First-principles data

PrMg(110) [Pm-3m]/Y4C5(100) [Pbam] stack / r2SCAN+rVV10 / work of separation: 1.38 J/m² / shortest distance across: 2.45 Å / contact potential: 0.00439 eV
NbP(103) [I41md] on ThSe2(001) [Pnma] / r2SCAN+rVV10 with HSE06 band edges (remark: this method failed a lab check: a barrier's change between two metals on one substrate) / electron barrier: 0.716 eV / hole barrier: 0.335 eV